Q: What does rev-vdW-DF2 give for MoSiO2 [#156]?
A: The formation enthalpy is -1.36 eV/atom.

Q: What does PET-MAD-S 1.6+D3(BJ) (machine-learned potential) give for Al4S4TeSe [Cm]?
A: The formation enthalpy is -1.08 eV/atom.

Q: What does SG4 give for MgHg3Se4 [C2/m]?
A: The formation enthalpy is -0.35 eV/atom.

Q: What does TM give for Ti2CoSi2 [#127]?
A: The formation enthalpy is -0.86 eV/atom.